DFT results

* Si (No. 227), Si-site Al impurity at the 90-degree Shockley partial dislocation, Burgers vector 1/6⟨112⟩, line along ⟨110⟩, glide plane (111), core structure: glide set, with the single-period reconstruction, one defect per 15.4 Å of line: DFT (r2SCAN) distance between Al and its closest neighboring atom at the core, charge -1 2.43 Å, Loewdin partial charge of the aluminum atom at the dislocation core, for overall defect charge -1 0.04 e, separation between the most favourable binding site and the centre of the dislocation core in charge state -1 3.5 Å, Voronoi excess volume, before segregation, of its most favourable core site at charge -1 6.3 %